{"formula": "CsPa2S5", "sg": "Immm", "xc": "r2SCAN+rVV10", "site-projected magnetic moment of Pa [Bohr magnetons]": 0.46}
{"formula": "YPt2CuSi2", "sg": "P-3m1", "xc": "DFT-r2SCAN", "elastic stiffness constant C11 [GPa]": 261, "elastic stiffness constant C12 [GPa]": 174, "elastic stiffness constant C13 [GPa]": 88.9, "elastic stiffness constant C33 [GPa]": 181, "elastic stiffness constant C44 [GPa]": 33.8, "elastic stiffness constant C14 [GPa]": 33.2}